First-principles data

- Si(100)-(2×1), with one H on each dimer atom, band of the skeletal bend at Si bonded to C, two O and Si (mixed with the skeletal bend at CH2 bonded to two C; the lower in wavenumber of 2 such; one mode per cell) at the reacting site after the step Si-H* + Si(nPr)(OMe)3 → Si-Si(nPr)(OMe)2* + MeOH, 1.2 nm² cell: rev-vdW-DF2 (remark: the product may have lower forms; less sure, as it couples to atoms that were held) harmonic vibrational frequency 293 cm^-1
- amorphous SiO2 with 4.1 OH/nm², band of the torsion of OH bonded to Si (one mode per cell) at the reacting site before the step O-SiHCl2* + H2O → O-SiHCl(OH)* + HCl (earlier: SiHCl3 binds at O-H and loses Cl as HCl), slab model with a cell area of 1.5 nm²: r²SCAN+rVV10 (remark: such values missed their lab check in r2SCAN+rVV10; one small patch, and a learned potential made the glass; less sure, as it couples to atoms that were held) harmonic vibrational frequency 527 cm^-1, harmonic wavenumber with deuterium substituted for hydrogen 378 cm^-1
- (0001)-oriented β-Si3N4 with 6.0 NH2 and 6.0 NH surface species per nm², band of the rock of CH3 bonded to N (mixed with the antisymmetric deformation of CH3 bonded to N; the highest in wavenumber of 4 such; one mode per cell) at the reacting site after the step N-H* + SiMe2(NMe2)2 → N-SiMe2(NMe2)* + HNMe2, slab model with a cell area of 1.5 nm²: rev-vdW-DF2 (remark: such values missed their lab check in r2SCAN+rVV10; the product may have lower forms) harmonic vibrational frequency 1253 cm^-1